Cu₁₆PtSi₇O₂₄ (Pm)
functional: B3LYP
calculated bandgap: 0.69 eV

BaBe₂As₂ (I4/mcm)
functional: HSE06
calculated bandgap: 1.48 eV

Mg₃Cr₂O₈ (Cmce)
functional: r2SCAN+U
calculated bandgap: 0.44 eV

BaPbS₂ (I4₁/amd)
functional: G0W0 with spin-orbit coupling
calculated bandgap: 2.03 eV

NiCu₁₁Ge₄ (P2₁/m)
functional: HSE06
calculated bandgap: 0.00 eV

paracelsian (BaAl₂Si₂O₈)
functional: HSE06
calculated bandgap: 6.70 eV

V₃GaSi₅ (P3₁21)
functional: r2SCAN
calculated bandgap: 0.00 eV

Mg₂₅Te₂S₂₃ (Immm)
functional: r2SCAN
calculated bandgap: 1.96 eV

Ba₃BeO₄ (R3̄c), start: r²SCAN
functional: GW (G0W0@r2SCAN)
calculated bandgap: 4.73 eV

NaCa₁₁Sb₆ (P4/nmm)
functional: r2SCAN+rVV10
calculated bandgap: 0.00 eV

Tl₉GaTi₃O₁₂ (Pm)
functional: HSE06
calculated bandgap: 2.34 eV

YAgScGaO₅ (P31m)
functional: evGW0
calculated bandgap: 4.35 eV

Sr₁₅LaCr₁₅PaO₆₄ (P4̄)
functional: HSE06
calculated bandgap: 2.31 eV

ZrRhGe (Pnma)
functional: r2SCAN
calculated bandgap: 0.00 eV

Cs₄BiSbO₅ (P1̄)
functional: r2SCAN+rVV10
calculated bandgap: 2.82 eV

Y12O12(CN2)4TeSe (P21/m)
functional: r2SCAN
calculated bandgap: 1.55 eV

CsCuTe (Cmcm)
functional: HSE06
calculated bandgap: 2.64 eV

Tl₄P₂O₇ (P3̄m1)
functional: HSE06
calculated bandgap: 3.64 eV

Bi2In3OF13 (P-1)
functional: HSE06
calculated bandgap: 3.45 eV

OsAs₄ (P2₁/c)
functional: HSE06
calculated bandgap: 0.52 eV

Cs₄ZnSe₃ (P2₁/m)
functional: DD-r2SCANH with spin-orbit coupling
calculated bandgap: 3.86 eV

alpha-EuB₂O₄
functional: r2SCAN
calculated bandgap: 0.34 eV

Li₁₄Pt₅B₁₀C₁₀ (R3̄m)
functional: r2SCAN+D4
calculated bandgap: 0.00 eV

Cs₃K(SO₄)Te (Pmn2₁)
functional: HSE06
calculated bandgap: 3.26 eV

InAlO₃ (Pnma)
functional: HSE06
calculated bandgap: 4.13 eV

OsGe₂ (C2/m)
functional: LDA
calculated bandgap: 0.00 eV

Chevrel-phase DyMo₆Se₈
functional: r2SCAN
remark: 4f levels left out
calculated bandgap: 0.00 eV
lab value: band gap = 0 eV (Chevrel phase, rhombohedral, a metal, no gap)

Mg16Cd7SnSe8S16 (P1)
functional: HSEsol
calculated bandgap: 2.16 eV

Cd₂Zn₂PSeSBr (P222₁)
functional: HSE06
calculated bandgap: 2.02 eV

Zn15Hf16RuO48 (P1)
functional: HSE06
calculated bandgap: 3.37 eV

YPaO₄ (I4₁/amd)
functional: HSE06
calculated bandgap: 4.49 eV

Ba₃Si₂O₇ (P2₁/c)
functional: HSE06
calculated bandgap: 5.73 eV